DFT (PBEsol) gives As on N's site next to a vacancy of N in BN (space group F-43m) (in the lowest form on its migration path) (remark: not checked against measurements) a lowest principal value of the elastic dipole (positive if it expands the crystal) (charge +1, Fermi level at the valence band top) of 12.6 eV, a middle principal value of the elastic dipole (positive if it expands the crystal) (charge +1, Fermi level at the valence band top) of 33.4 eV and a highest principal value of the elastic dipole (positive if it expands the crystal) (charge +1, Fermi level at the valence band top) of 35.4 eV.
r2SCAN meta-GGA gives the C_{O}–N_{O} pair in baddeleyite-type HfO₂ (lowest formation energy configuration for each q) (remark: the supercell may bias an open shell's anisotropy; not checked against measurements) a lowest principal value of the elastic dipole (positive if it expands the crystal) (charge +2, Fermi level at the valence band top) of 0.3 eV, a middle principal value of the elastic dipole (positive if it expands the crystal) (charge +2, Fermi level at the valence band top) of 1.3 eV and a highest principal value of the elastic dipole (positive if it expands the crystal) (charge +2, Fermi level at the valence band top) of 7.1 eV.
RPBE gives Al_{Cu} in θ-Al₂Cu (remark: not checked against measurements) a lowest principal value of the elastic dipole (positive if it expands the crystal) of 4.1 eV, a middle principal value of the elastic dipole (positive if it expands the crystal) of 4.1 eV and a highest principal value of the elastic dipole (positive if it expands the crystal) of 4.9 eV.
r2SCAN meta-GGA gives Naᵢ in wurtzite AlN (most stable configuration on the diffusion path) (remark: depends on the cell's size; not checked against measurements) a lowest principal value of the elastic dipole (positive if it expands the crystal) (charge +1, Fermi level at the valence band top) of 11.6 eV, a middle principal value of the elastic dipole (positive if it expands the crystal) (charge +1, Fermi level at the valence band top) of 11.6 eV and a highest principal value of the elastic dipole (positive if it expands the crystal) (charge +1, Fermi level at the valence band top) of 15.9 eV.
r2SCAN meta-GGA predicts that Sb_{Si} in sinoite (Si₂N₂O) (lowest formation energy configuration for each q) (remark: not checked against measurements) has a lowest principal value of the elastic dipole (positive if it expands the crystal) (charge +1, Fermi level at the valence band top) of 3.8 eV, a middle principal value of the elastic dipole (positive if it expands the crystal) (charge +1, Fermi level at the valence band top) of 5.3 eV and a highest principal value of the elastic dipole (positive if it expands the crystal) (charge +1, Fermi level at the valence band top) of 7.2 eV.
HSE06 hybrid DFT gives the B_{Ge}–Hᵢ pair in zinc-blende Si₀.₅Ge₀.₅ (ordered alloy, lowest-energy configuration for each charge state) (remark: the pair may not be bound; not checked against measurements) a lowest principal value of the elastic dipole (positive if it expands the crystal) (charge -2, Fermi level at the valence band top) of -11.3 eV, a middle principal value of the elastic dipole (positive if it expands the crystal) (charge -2, Fermi level at the valence band top) of -10.4 eV and a highest principal value of the elastic dipole (positive if it expands the crystal) (charge -2, Fermi level at the valence band top) of -9.8 eV.
DD-r2SCAN gives the F_{N}–Hᵢ pair in wurtzite GaN (lowest formation energy configuration for each q) (remark: the pair may not be bound; not checked against measurements) a lowest principal value of the elastic dipole (positive if it expands the crystal) (charge +3, Fermi level at the valence band top) of 10.7 eV, a middle principal value of the elastic dipole (positive if it expands the crystal) (charge +3, Fermi level at the valence band top) of 17.2 eV and a highest principal value of the elastic dipole (positive if it expands the crystal) (charge +3, Fermi level at the valence band top) of 20.4 eV.
r2SCAN meta-GGA gives interstitial Zn in CuAu-I ordered InGaAs2 (space group P-4m2) (an ordered alloy, in the lowest form on its migration path) (remark: a rival form or path lies close; not checked against measurements) a lowest principal value of the elastic dipole (positive if it expands the crystal) (charge +2, Fermi level at the valence band top) of 5.1 eV, a middle principal value of the elastic dipole (positive if it expands the crystal) (charge +2, Fermi level at the valence band top) of 9.4 eV and a highest principal value of the elastic dipole (positive if it expands the crystal) (charge +2, Fermi level at the valence band top) of 9.4 eV.
HSE06 hybrid DFT predicts that Li_{Zr} in monoclinic ZrO₂ (lowest formation energy configuration for each q) (remark: not checked against measurements) has a lowest principal value of the elastic dipole (positive if it expands the crystal) (charge -3, Fermi level at the valence band top) of -1.8 eV, a middle principal value of the elastic dipole (positive if it expands the crystal) (charge -3, Fermi level at the valence band top) of 3.0 eV and a highest principal value of the elastic dipole (positive if it expands the crystal) (charge -3, Fermi level at the valence band top) of 13.7 eV.
r2SCAN meta-GGA predicts that Co_{La} in hexagonal La₂O₃ (lowest formation energy configuration for each q) (remark: the supercell may bias an open shell's anisotropy; not checked against measurements) has a lowest principal value of the elastic dipole (positive if it expands the crystal) (charge -2, Fermi level at the valence band top) of 0.0 eV, a middle principal value of the elastic dipole (positive if it expands the crystal) (charge -2, Fermi level at the valence band top) of 6.4 eV and a highest principal value of the elastic dipole (positive if it expands the crystal) (charge -2, Fermi level at the valence band top) of 7.4 eV.
r2SCAN meta-GGA predicts that As_{Ga} in monoclinic Ga₂O₃ (lowest formation energy configuration for each q) (remark: not checked against measurements) has a lowest principal value of the elastic dipole (positive if it expands the crystal) (charge 0) of 7.9 eV, a middle principal value of the elastic dipole (positive if it expands the crystal) (charge 0) of 10.6 eV and a highest principal value of the elastic dipole (positive if it expands the crystal) (charge 0) of 12.1 eV.
r2SCAN meta-GGA gives Pt_{Si} in β-Si₃N₄ (space group P6₃/m) (lowest formation energy configuration for each q) (remark: the supercell may bias an open shell's anisotropy; not checked against measurements) a lowest principal value of the elastic dipole (positive if it expands the crystal) (charge -1, Fermi level at the valence band top) of 0.4 eV, a middle principal value of the elastic dipole (positive if it expands the crystal) (charge -1, Fermi level at the valence band top) of 14.0 eV and a highest principal value of the elastic dipole (positive if it expands the crystal) (charge -1, Fermi level at the valence band top) of 25.3 eV.
r2SCAN meta-GGA gives Co_{In} in bixbyite In₂O₃ (lowest formation energy configuration for each q) (remark: the supercell may bias an open shell's anisotropy; not checked against measurements) a lowest principal value of the elastic dipole (positive if it expands the crystal) (charge +1, Fermi level at the valence band top) of -13.4 eV, a middle principal value of the elastic dipole (positive if it expands the crystal) (charge +1, Fermi level at the valence band top) of -13.4 eV and a highest principal value of the elastic dipole (positive if it expands the crystal) (charge +1, Fermi level at the valence band top) of -10.4 eV.
DFT (PBEsol) predicts that S on Si's site in C54 TiSi2 (space group Fddd) (remark: not checked against measurements) has a lowest principal value of the elastic dipole (positive if it expands the crystal) of -3.5 eV, a middle principal value of the elastic dipole (positive if it expands the crystal) of -1.0 eV and a highest principal value of the elastic dipole (positive if it expands the crystal) of 0.0 eV.
HSE06 hybrid DFT gives V_{O} in zircon-type HfSiO₄ (lowest formation energy configuration for each q) (remark: the spin is unsure; not checked against measurements) a lowest principal value of the elastic dipole (positive if it expands the crystal) (charge -2, Fermi level at the valence band top) of -0.6 eV, a middle principal value of the elastic dipole (positive if it expands the crystal) (charge -2, Fermi level at the valence band top) of 1.3 eV and a highest principal value of the elastic dipole (positive if it expands the crystal) (charge -2, Fermi level at the valence band top) of 8.3 eV.
DD-r2SCAN predicts that the N_{Si}–Oᵢ pair in Si-I (lowest formation energy configuration for each q) has a lowest principal value of the elastic dipole (positive if it expands the crystal) (charge +1, Fermi level at the valence band top) of -14.4 eV, a middle principal value of the elastic dipole (positive if it expands the crystal) (charge +1, Fermi level at the valence band top) of -12.9 eV and a highest principal value of the elastic dipole (positive if it expands the crystal) (charge +1, Fermi level at the valence band top) of -0.6 eV.
DD-r2SCAN predicts that the N_{O}–V_{O} pair in ZnGaInO₄ (space group P2/m) (ordered cations, ground-state configuration in each charge state) (remark: the pair may not be bound; the supercell may bias an open shell's anisotropy; not checked against measurements) has a lowest principal value of the elastic dipole (positive if it expands the crystal) (charge +2, Fermi level at the valence band top) of 2.7 eV, a middle principal value of the elastic dipole (positive if it expands the crystal) (charge +2, Fermi level at the valence band top) of 5.4 eV and a highest principal value of the elastic dipole (positive if it expands the crystal) (charge +2, Fermi level at the valence band top) of 11.2 eV.
HSE06 hybrid DFT gives As_{O} in alpha-Al₂O₃ (space group R3̄c) (lowest formation energy configuration for each q) (remark: the supercell may bias an open shell's anisotropy; not checked against measurements) a lowest principal value of the elastic dipole (positive if it expands the crystal) (charge 0) of 18.8 eV, a middle principal value of the elastic dipole (positive if it expands the crystal) (charge 0) of 33.3 eV and a highest principal value of the elastic dipole (positive if it expands the crystal) (charge 0) of 42.8 eV.
r2SCAN meta-GGA predicts that Pᵢ in ordered Hf₀.₅Zr₀.₅O₂ (space group Pc) (atomically ordered alloy, minimum-energy site along the migration pathway) (remark: a rival form or path lies close; not checked against measurements) has a lowest principal value of the elastic dipole (positive if it expands the crystal) (charge -1, Fermi level at the valence band top) of 10.3 eV, a middle principal value of the elastic dipole (positive if it expands the crystal) (charge -1, Fermi level at the valence band top) of 26.6 eV and a highest principal value of the elastic dipole (positive if it expands the crystal) (charge -1, Fermi level at the valence band top) of 33.4 eV.
DFT (PBEsol) gives interstitial Si in rutile GeO2 (space group P42/mnm) (in the lowest form on its migration path) (remark: not checked against measurements) a lowest principal value of the elastic dipole (positive if it expands the crystal) (charge +4, Fermi level at the valence band top) of 19.1 eV, a middle principal value of the elastic dipole (positive if it expands the crystal) (charge +4, Fermi level at the valence band top) of 23.5 eV and a highest principal value of the elastic dipole (positive if it expands the crystal) (charge +4, Fermi level at the valence band top) of 37.3 eV.
DFT (PBEsol) predicts that Re on Rh's site next to a vacancy of Rh in Rh (space group Fm-3m) (in the lowest form on its migration path) (remark: a rival form or path lies close; this method missed its lab check) has a lowest principal value of the elastic dipole (positive if it expands the crystal) of -7.3 eV, a middle principal value of the elastic dipole (positive if it expands the crystal) of -7.3 eV and a highest principal value of the elastic dipole (positive if it expands the crystal) of -7.2 eV.
r2SCAN meta-GGA predicts that Ti_{Ru} in hcp Ru (remark: the same calculation in PBEsol missed its lab check) has a lowest principal value of the elastic dipole (positive if it expands the crystal) of 3.1 eV, a middle principal value of the elastic dipole (positive if it expands the crystal) of 3.1 eV and a highest principal value of the elastic dipole (positive if it expands the crystal) of 5.5 eV.
r2SCAN meta-GGA gives Al on Ti's site next to a vacancy of O in anatase TiO2 (space group I41/amd) (in its lowest form at each charge) (remark: the supercell may bias an open shell's anisotropy; not checked against measurements) a lowest principal value of the elastic dipole (positive if it expands the crystal) (charge +2, Fermi level at the valence band top) of -0.5 eV, a middle principal value of the elastic dipole (positive if it expands the crystal) (charge +2, Fermi level at the valence band top) of 7.1 eV and a highest principal value of the elastic dipole (positive if it expands the crystal) (charge +2, Fermi level at the valence band top) of 9.3 eV.
r2SCAN meta-GGA gives the In_{Sn}–V_{O} pair in rutile SnO₂ (space group P4₂/mnm) (lowest formation energy configuration for each q) (remark: not checked against measurements) a lowest principal value of the elastic dipole (positive if it expands the crystal) (charge +1, Fermi level at the valence band top) of -1.8 eV, a middle principal value of the elastic dipole (positive if it expands the crystal) (charge +1, Fermi level at the valence band top) of 7.6 eV and a highest principal value of the elastic dipole (positive if it expands the crystal) (charge +1, Fermi level at the valence band top) of 10.7 eV.
r2SCAN meta-GGA gives Ga on Mo's site in α-MoSi2 (space group I4/mmm) (remark: not checked against measurements) a lowest principal value of the elastic dipole (positive if it expands the crystal) of -2.6 eV, a middle principal value of the elastic dipole (positive if it expands the crystal) of 10.5 eV and a highest principal value of the elastic dipole (positive if it expands the crystal) of 10.5 eV.
r2SCAN meta-GGA predicts that Al_{Y} in cubic Y₂O₃ (space group Ia3̄) (lowest formation energy configuration for each q) (remark: not checked against measurements) has a lowest principal value of the elastic dipole (positive if it expands the crystal) (charge 0) of -13.9 eV, a middle principal value of the elastic dipole (positive if it expands the crystal) (charge 0) of -13.7 eV and a highest principal value of the elastic dipole (positive if it expands the crystal) (charge 0) of -9.1 eV.
DFT (PBEsol) gives interstitial Ta in 4H-SiC (space group P63mc) (in the lowest form on its migration path) (remark: a rival form or path lies close; the supercell may bias an open shell's anisotropy; not checked against measurements) a lowest principal value of the elastic dipole (positive if it expands the crystal) (charge 0) of 21.6 eV, a middle principal value of the elastic dipole (positive if it expands the crystal) (charge 0) of 25.7 eV and a highest principal value of the elastic dipole (positive if it expands the crystal) (charge 0) of 28.7 eV.
r2SCAN meta-GGA predicts that P_{Ni} in MnP-type NiSi (space group Pnma) (remark: not checked against measurements) has a lowest principal value of the elastic dipole (positive if it expands the crystal) of 0.6 eV, a middle principal value of the elastic dipole (positive if it expands the crystal) of 13.2 eV and a highest principal value of the elastic dipole (positive if it expands the crystal) of 14.3 eV.
r2SCAN meta-GGA gives Mo on Al's site next to a vacancy of Al in Al (space group Fm-3m) (in the lowest form on its migration path) (remark: the same calculation in PBEsol missed its lab check) a lowest principal value of the elastic dipole (positive if it expands the crystal) of -5.5 eV, a middle principal value of the elastic dipole (positive if it expands the crystal) of -3.5 eV and a highest principal value of the elastic dipole (positive if it expands the crystal) of -3.5 eV.
r2SCAN meta-GGA predicts that the V_{O}–V_{O} pair in cubic Sc₂O₃ (space group Ia3̄) (lowest formation energy configuration for each q) (remark: not checked against measurements) has a lowest principal value of the elastic dipole (positive if it expands the crystal) (charge 0) of -0.9 eV, a middle principal value of the elastic dipole (positive if it expands the crystal) (charge 0) of -0.1 eV and a highest principal value of the elastic dipole (positive if it expands the crystal) (charge 0) of 1.9 eV.
DD-r2SCAN predicts that interstitial H in C (space group Fd-3m) (in its lowest form at each charge) has a lowest principal value of the elastic dipole (positive if it expands the crystal) (charge +1, Fermi level at the valence band top) of 5.3 eV, a middle principal value of the elastic dipole (positive if it expands the crystal) (charge +1, Fermi level at the valence band top) of 5.6 eV and a highest principal value of the elastic dipole (positive if it expands the crystal) (charge +1, Fermi level at the valence band top) of 21.6 eV.
RPBE gives Ge_{Co} in B20 CoSi (space group P2₁3) (remark: not checked against measurements) a lowest principal value of the elastic dipole (positive if it expands the crystal) of 10.6 eV, a middle principal value of the elastic dipole (positive if it expands the crystal) of 10.6 eV and a highest principal value of the elastic dipole (positive if it expands the crystal) of 13.9 eV.